Computed values

r²SCAN run on NiB (Cmcm) finished: rigidity modulus = 121 GPa, modulus of elasticity = 318 GPa
r²SCAN run on Zr₂Ag₂Al (No. 139) finished: rigidity modulus = 44 GPa, modulus of elasticity = 116 GPa
r2SCAN+rVV10 run on ScSiTe (No. 164) finished: rigidity modulus = 19 GPa, modulus of elasticity = 49 GPa
r²SCAN run on DyCu₄Ag (No. 216) finished: rigidity modulus = 43 GPa, modulus of elasticity = 116 GPa